Simulation summary

the reaction RhCl* → Rh* + Cl* on Rh(111) was studied in harmonic transition-state theory on r²SCAN+rVV10//rev-vdW-DF2 (remark: the same calculation in rev-vdW-DF2 missed its lab check on barriers; the slab's lower magnetic state isn't used), where its log10 k$_{fwd}$ (s⁻¹) at 200 °C equals 10.0, its log10 k$_{fwd}$ (s⁻¹) at 300 °C equals 10.4, its log10 k$_{fwd}$ (s⁻¹) at 400 °C equals 10.8 and its log10 of the reverse rate constant in s⁻¹ at 300 °C, per site at unit coverages equals 10.4.
Within r²SCAN+rVV10, ClF3 adsorbed on 4H-SiC(0001), with one OH on each top Si atom (coverage 1.02 per nm², intact) (remark: an idealized termination) is found to have a shortest H-bond distance r(H···F), surface O-H donor of 1.85 angstrom and a largest Δr(Cl–F) upon adsorption of 0.049 angstrom.
A surface Si atom (bonded to 3 O, and to O of the adsorbate; 1.3 Å below the adsorbate-free surface's top heavy atom) beside reacted benzaldehyde (inserted into a surface Si-O bond) on amorphous SiO2 with 4.1 OH per nm² (coverage 0.69 per nm²) was studied in r²SCAN ΔSCF on r²SCAN+rVV10 geometries (remark: its lab check passed, but had no case like this; one small patch, and a learned potential made the glass; the surface is metastable, as it has a lower form; other products may be lower), where its Si 2p3/2 binding energy (referenced to the vacuum level of the adsorbate-free surface, calibrated to one measured line) equals 108.94 eV, its ΔBE(Si 2p3/2) vs. the substrate peak equals 0.08 eV, its Si 2p3/2 initial-state shift vs. the substrate line equals -0.03 eV and its final-state term of ΔE$_B$(Si 2p3/2) relative to the substrate peak equals 0.11 eV.
An O atom (neighbours Ga at 1.90 Å (which has 5 O), Ga at 1.94 Å (4 O), Zn at 2.18 Å (4 O), In at 2.25 Å (5 O); 1.91 Å from the defect) at an O vacancy (charge +2; the missing O was bonded to 3 Ga; nearest metals Ga at 1.9 Å, Ga at 1.9 Å, Ga at 2.4 Å, Zn at 2.7 Å and Zn at 3.1 Å) in amorphous In-Ga-Zn oxide (In:Ga:Zn = 1:3:2) was studied in LAK with a full core hole on r²SCAN geometries (remark: such values missed their lab check; a learned potential made the glass), where its O K-edge onset energy relative to that of the same atom in the defect-free cell equals 0.75 eV and its shift in the center of gravity of the O K-edge absorption relative to the same atom without the defect equals -0.04 eV.
Interstitial F in zincblende GaP (charge -1, defect conc. 1E20 cm-3, w/o free-carrier scattering) was studied in HSE06 (partly with r²SCAN force constants) + T-matrix and Boltzmann transport (remark: the same calculation in r2SCAN missed its lab check on dopants that give free carriers; the defect's scattering is probably a little low), where its mean phonon-defect scattering rate at 0.5 THz (force-constant perturbation only) equals 0.0091 ns⁻¹, its mean phonon-defect scattering rate at 1 THz (force-constant perturbation only) equals 0.17 ns⁻¹, its mean phonon-defect scattering rate at 1.5 THz (force-constant perturbation only) equals 1.4 ns⁻¹, its mean phonon-defect scattering rate at 2 THz (force-constant perturbation only) equals 26 ns⁻¹ and its mean phonon-defect scattering rate at 3 THz (force-constant perturbation only) equals 65 ns⁻¹.
Within transition-state theory on optB88-vdW//r²SCAN+rVV10, the reaction [C2H3O2]* + MoCp2H2 → H* + [C2H3O2]MoH(C5H5)2* (MoCp2H2 = bis(cyclopentadienyl)dihydridomolybdenum) at a full inhibitor layer of acetic acid (bound by AcOH + OH* → C2H3O2* + H2O; 5.4 per nm²), less one molecule per cell, on non-crystalline Al$_2$O$_3$ with 7.2 surface OH groups per square nanometer (A = 1.11 nm², P = 10 Pa) (remark: not checked against measurements; from a constrained structure, not a true saddle; one patch of a glass that a learned potential made; the reference layer relaxed to a lower form; the slab has a lower form; with estimated vibrations) is found to have an Arrhenius activation energy at 250 °C, relative to the adsorbed state of 1.97 eV, a log k (base 10, k in s⁻¹) for the surface reaction from the adsorbed state at 250 °C of -6.7, a common logarithm of the rate coefficient for the reverse process (per second) at 250 °C of 10.6 and a log10 of the site-normalised forward rate (s⁻¹) at 250 °C, reverse step neglected of -11.1.
Within r²SCAN + Boltzmann transport, Cu2As (P4/nmm) (remark: this method missed its lab check) is found to have an electrical resistivity due to phonon scattering at 295 K, current along a of 12.3 μΩ-cm, a c-axis phonon-limited resistivity at 295 K of 16.7 μΩ-cm and an orientationally averaged phonon-limited resistivity at 295 K of 13.5 μΩ-cm.
the reaction Mo(CH3NCH2)* → Mo* + CH3NCH2* on Mo/N-terminated β-Mo2N(001) was studied in harmonic transition-state theory on r²SCAN+rVV10//rev-vdW-DF2 (remark: the same calculation in rev-vdW-DF2 missed its lab check on barriers; the barrier may be too low, as DFT didn't follow the whole path), where its log10 k$_{fwd}$ (s⁻¹) at 200 °C equals 4.7, its log10 k$_{fwd}$ (s⁻¹) at 300 °C equals 6.3, its log10 k$_{fwd}$ (s⁻¹) at 400 °C equals 7.4 and its log10 of the reverse rate constant in s⁻¹ at 300 °C, per site at unit coverages equals 7.6.
A C atom (in C4F5; bonded to F and C, and to O of the surface) of reacted hexafluorobutadiene (split into F (on Ru) and C4F5 (on O and Ru)) on Ru(0001) surface with a 1/4 ML p(2×2) oxygen adlayer in hcp hollow sites (adsorbed at a surface density of 0.99 × 10¹⁴ per cm²) was studied in RPBE ΔSCF on r²SCAN+rVV10 geometries (remark: its lab check passed, but had no case like this; other products may be lower), where its C 1s core-level binding energy (CLBE, Fermi-level reference, aligned to one measured peak) equals 287.51 eV.
An O atom (neighbours In at 2.12 Å (which has 5 O), In at 2.18 Å (6 O), In at 2.26 Å (6 O); 2.78 Å from the defect) at interstitial H (charge -1; as H on metal; nearest metals In at 1.9 Å, In at 2.3 Å, In at 2.9 Å, Ga at 3.1 Å and Ga at 3.4 Å) in a-InGaZnO (In:Ga:Zn = 10:1:1) was studied in DFT-r2SCAN (remark: such values missed their lab check; a learned potential made the glass; usually not the lowest form at this charge), where its C_Q(¹⁷O) equals 3.44 MHz and its asymmetry parameter of the nuclear quadrupole interaction equals 0.59.
Within B3LYP-D4/C-PCM with no outer waters, [Ag(CN)(H$_2$O)$_2$]⁰(aq) (distorted T-shaped, singlet, ligand bound by 1 C; ligand, in any protonation state: cyanide) is found to have a bond length r(O-H) at the H bearing the most positive charge of 0.971 angstrom, a zero-point vibrational energy of 142.3 kJ/mol and a co-ordination number of the silver centre of 3.
Within DFT-r2SCAN, the 11 O atoms (those within 4 Å of the defect) at interstitial H (charge -1; as H on metal; nearest metals Zn at 1.6 Å, Zn at 1.7 Å, Ga at 2.7 Å, In at 2.9 Å and In at 3.3 Å) in a-InGaZnO$_4$ (cooling rate 3 K/ps) (remark: not checked against measurements; a learned potential made the glass; usually not the lowest form at this charge; without the cell's charged background, about 0.2 eV higher per unit of positive charge) is found to have a mean initial-state O 1s core-level shift (CLS) in binding energy vs. the same atoms without the defect of -0.19 eV.
Within CCSD(T)//PBE0-D3(BJ), the gas-phase reaction Hf(SiH3)(NMe2)3 → Hf(NMe2)3 + SiH3 (remark: not checked against measurements) is found to have a bond-breaking enthalpy at 298 K of 301.2 kJ/mol.
Within CCSD(T)//ωB97X-D3(BJ), dissociative electron attachment to gas-phase MgF(NH$_2$) producing MgF⁻ and NH$_2$ (remark: not checked against measurements) is found to have a thermochemical reaction threshold ΔE(0 K) of 2.19 eV.
a free-standing (111) film of 5 cation layers cut from cubic P-43m HfO2 (with 2 H2O taken up on each face per 44 Å² cell) was studied in one-shot HSE06 on r²SCAN+rVV10 orbitals and geometries (remark: not checked against measurements), where its relative energy of the parent bulk polymorph, referenced to bulk monoclinic P21/c equals 184.8 meV per cation.
Within r²SCAN-D4//ωB97X-D3(BJ), the gas-phase dissociative ionization e⁻ + Al(MeCp)Me2 → Al(MeCp)Me⁺ + CH3 + 2 e⁻ (remark: not checked against measurements) is found to have a thermochemical reaction threshold ΔE(0 K) of 8.04 eV.
Within DFT-r2SCAN, tetragonal LuNi$_2$Si$_2$ (I4/mmm, #139) (after r2SCAN structural relaxation) is found to have a (ρ₀λ)_a, constant mean free path of 11.5 ×10⁻¹⁶ Ω m², a ρ₀λ product along c (constant mean free path approximation) of 7.39 ×10⁻¹⁶ Ω m² and a ρλ (constant λ, from direction-averaged σ) of 9.71 ×10⁻¹⁶ Ω m².
Within HISS, interstitial O in amorphous In-Ga-O with an In/Ga atomic ratio of 3/1 (site optimized at q = 0 to a peroxide unit, with In neighbors 2.12 and 2.24 Å from one O and 2.20 and 2.28 Å from the other) (remark: a learned potential made the glass; not checked against measurements, and a related check on crystals missed; a single hole may be bound too weakly; one site in one model) is found to have a charge-state transition level (0/1-) under the CBM of 0.40 eV, a charge-state transition level (1-/2-) under the CBM of 1.39 eV, a charge-state transition level (0/1-) referenced to the VBM of 2.79 eV and a charge-state transition level (1-/2-) referenced to the VBM of 1.79 eV.
the isolated neutral Ba–Pb diatomic system (lowest-lying electronic state obtained) was studied in scalar-relativistic r²SCAN, where its ΔE from the lowest to the next-lowest electronic configuration found at R = 2.6 Å equals 0.33 eV and its ΔE from the lowest to the next-lowest electronic configuration found at R = 2.8 Å equals 0.01 eV.
Mo at the Ga position in monoclinic Ga$_2$O$_3$ (q = +3, 4-fold coordinated Ga site, host Ga–O bond lengths 1.84–1.87 Å) was studied in DFT-r2SCAN (remark: such values missed their lab check), where its initial-state O 1s core-level binding energy shift relative to the pristine crystal, averaged over 2 atoms at 3.4 Å from the defect center (higher value of 2 inequivalent site types at that distance) equals 1.02 eV.
Substitutional F in cubic C (Fd-3m, #227) (defect charge of +1) was studied in PBEsol (partly with r²SCAN force constants) + T-matrix (remark: not checked against measurements; from a small supercell, whose images affect the defect strongly), where its phonon-scattering resonance frequency f$_{res}$ equals 6.6 THz.
Within DFT-HSE06, vacant O site near the boundary between non-crystalline ZrO$_2$ and non-crystalline Al$_2$O$_3$ (a-ZrO$_2$ side, 4.2 Å from interface 1, site with 3 Zr nearest neighbors) (remark: one site in one model) is found to have an integrated spin density in charge state +1 of 1 μ_B, a shortest Zr-Zr distance across the vacancy in charge state +1 of 3.37 angstrom and a largest Hirshfeld atomic magnetic moment, on Zr, in charge state +1 of 0.33 μ_B.
Within DFT-r2SCAN, dissolved Si in TiC (Fm-3m) (rich limits set by the pure elements or spontaneous vacancies, ignoring other compounds) (remark: not checked against measurements) is found to have a Ti-rich equilibrium activation enthalpy of interstitial diffusion, with its most stable site as the zero of energy of 5.20 eV and a C-rich equilibrium activation enthalpy of interstitial diffusion, with its most stable site as the zero of energy of 5.60 eV.
the isolated neutral K–Ba diatomic system (spin-polarized (unrestricted), lowest state found) was studied in scalar-relativistic r²SCAN (remark: spin-contaminated, so the true ground state's may differ), where its difference between the numbers of majority- and minority-spin electrons at 3 Å equals 1, its difference between the numbers of majority- and minority-spin electrons at 3.25 Å equals 1 and its difference between the numbers of majority- and minority-spin electrons at 3.5 Å equals 1.
Interstitial Fe at the perfect 60° dislocation in Si (Fd-3m) (Burgers vector 1/2⟨110⟩, line along ⟨110⟩, glide plane (111), core structure: glide set, with a 5/7 ring and its core atoms paired along the line, one defect per 15.4 Å of line) was studied in dielectric-dependent r²SCAN hybrid on r²SCAN geometries (remark: the same calculation in r2SCAN missed its lab check), where its binding energy to the dislocation in charge state +1 (positive = attractive) equals 0.22 eV.
Within DFT-r2SCAN, Ta at a Σ = 11 (332)[1-10] symmetric tilt GB in body-centred cubic Mo (1 solute atom per 0.93 nm²) (remark: only its sign was checked against measurements) is found to have a Rice-Wang change in work of separation per solute atom, solute left in its as-cleaved position (negative if embrittling) of 0.29 eV and a ΔW$_{sep}$ (solute at its as-cleaved surface site) of 0.05 J m-2.
Within r²SCAN+rVV10//rev-vdW-DF2, breakdown of CHCHCHCHCHCHCC already adsorbed on copper (111) into CHCHCHCC* and CHCHCH* (remark: not checked against measurements) is found to have a reaction energy with each species adsorbed separately of 1.20 eV.
TiSi2 deposition by thermal ALD on (111)-oriented, silicon-terminated C54 TiSi2 exposed to TiI4 and then Si3H8 in each cycle (doses: 10 Pa for 2 s then 100 Pa for 10 s, with 5 s purges) was studied in a mean-field microkinetic model on r²SCAN+rVV10//rev-vdW-DF2 (worse than guessing on published processes) (remark: this model missed its lab check; saturation is unsure, as dense layers rebuild the surface; etching; that may be false, as this functional puts deposition too far uphill; etching may be this functional's error), where its net GPC (Si, 400 °C) equals -0.42 atoms/nm² and its net GPC (Ti, 400 °C) equals -0.21 atoms/nm².
Within PBEsol on HSE06 geometries, Cu at the Hf position in monoclinic HfZrO$_4$ (Pc, #7) (polar orthorhombic phase, Hf and Zr in alternate (001) planes, charge 0, spin 3/2, about C1 symmetry, nucleus: Hf with 7 O at 2.01 to 2.36 Å, 4.01 Å from the atom with the most spin) (remark: hardly checked against measurements for such a metal; a lower, rearranged state exists; the isotropic part lacks core polarization) is found to have a Hf-177 isotropic HFCC of -3.45 MHz and a ¹⁷⁷Hf dipolar HFC A$_{dip}$ (A∥ = A$_{iso}$ + 2A_dip) of 0.00 MHz.
Within r²SCAN+rVV10//rev-vdW-DF2, SiClOH(a) → SiOH(a) + Cl(a) on the Si-terminated (110) face of Mo$_5$Si$_3$ (remark: the same calculation in rev-vdW-DF2 missed its lab check) is found to have a transition-state energy relative to the adsorbed reactant of 0.84 eV.
Within scalar-relativistic CCSD(T), the isolated neutral He–Nb diatomic system (lowest-lying state found, central collision (b = 0), energy in the centre-of-mass frame) (remark: not checked against measurements) is found to have a distance of closest approach at 1000 eV of 0.2592 angstrom and a distance of closest approach at 3000 eV of 0.1461 angstrom.
the gas-phase reaction SiEtF3 → SiHF3 + C2H4 was studied in CCSD(T)//PBE0-D3(BJ) (remark: not checked against measurements), where its reaction enthalpy at 298 K equals 136.6 kJ/mol.